First-principles data

tetragonal CaMgTi2O6 in P42/nmc was studied in r2SCAN meta-GGA, where its D_calc equals 4.05 g/cm^3 and its cohesive energy Ec equals 6.33 eV/atom.

orthorhombic Na2LiP in Cmcm was studied in r2SCAN+rVV10 with independent particles and r2SCAN+rVV10's gap, where its ε∞ (IPA) equals 7.01 and its spread in the absorption edge across light polarizations equals 0.19 eV.

cubic K3TlF4 in Pm-3m was studied in r2SCAN meta-GGA, where its D_calc equals 4.21 g/cm^3, its energy relative to competing phases equals 17 meV per atom and its cohesive energy Ec equals 3.67 eV/atom.

cubic K3CoO4 in I-43m was studied in r2SCAN+U, where its volume per atom equals 17 Å3/atom.

Within r2SCAN meta-GGA, Ti2N2IBr in Pmm2 is found to have a volume per atom of 20 Å3/atom.

Within r2SCAN+rVV10, rhombohedral CsSi4(SeH)3Se7 in R3 is found to have a net magnetic moment μ of 0.0 μB/atom.

tetragonal YPd2As2 in I4/mmm was studied in r2SCAN meta-GGA, where its calculated Eg equals 0.0 eV.

Within r2SCAN+rVV10, trigonal YScSCl2 in P3m1 is found to have a ΔHf of -2.3 eV/atom.

Within r2SCAN meta-GGA, tetragonal Sr2MgSi2 in P4/mbm is found to have a D_calc of 3.14 g/cm^3, a cohesive energy Ec of 3.30 eV/atom and an electronic DOS g(EF) of 0.525 per eV per atom.

hexagonal ScHfAl3C4 in P63mc was studied in r2SCAN meta-GGA, where its net magnetic moment μ equals 0.0 μB/atom.

Within HSE06 hybrid DFT, InSn8 in Imma is found to have a calculated Eg of 0.6 eV.

Within time-dependent LDA, tetragonal MoReB2 in I41md is found to have a TDDFT principal electron energy-loss peak position of 27.8 eV.

Within the Bethe-Salpeter equation (on r2SCAN's bands), orthorhombic seleninyl fluoride (SeOF2) in Pca21 is found to have a BSE-calculated electron–hole binding energy of the lowest-lying spin-singlet exciton of 2.293 eV, a splitting between the lowest singlet and the first non-dark singlet of 0.000 meV and an exciton singlet–triplet splitting of 680.7 meV.

YbCl2 in Fm-3m was studied in DD-r2SCANH with spin-orbit coupling, where its Eg^dir − Eg (DD-r2SCANH) equals 0.00 eV.

tetragonal BaMnAsF in P4/nmm was studied in r2SCAN meta-GGA, where its D_calc equals 5.44 g/cm^3, its energy relative to competing phases equals -36 meV per atom and its cohesive energy Ec equals 4.48 eV/atom.

Within r2SCAN meta-GGA, monoclinic AlSCl in P21/c is found to have a r2SCAN-calculated ε_inf of 3.44.